At the r2SCAN level, PbZrO4 (space group P2/c, #13) shows a high-frequency dielectric constant ε_∞ (r2SCAN) of 5.38.
At the r2SCAN level, Sr6ScGa(BO3)6 (space group R-3, #148) shows a high-frequency dielectric constant ε_∞ (r2SCAN) of 3.12.
At the r2SCAN level, AlSiCN (space group P3m1, #156) shows a high-frequency dielectric constant ε_∞ (r2SCAN) of 5.36.
At the r2SCAN level, Ba4Hf3O10 (space group I4/mmm, #139) shows a high-frequency dielectric constant ε_∞ (r2SCAN) of 4.21.